Computed values

orthorhombic Ag2BaGeSe2S2 (No. 42)
functional: DFT (PBEsol)
remark: doubtful: the cell and its end members may not have kept one structure
excess enthalpy over a mechanical mixture of I-42m BaAg2GeS4 and I-42m BaAg2GeSe4: 7.842 meV/atom

BaAg2GeSe3S (Cm)
functional: DFT-LDA
remark: doubtful: it includes the strain energy of another functional's geometry
excess enthalpy over a mechanical mixture of I-42m BaAg2GeS4 and I-42m BaAg2GeSe4: 4.285 meV/atom